* Mg2C3 (space group Pnnm), at 3 GPa: r2SCAN meta-GGA volume 12.1 Å³/atom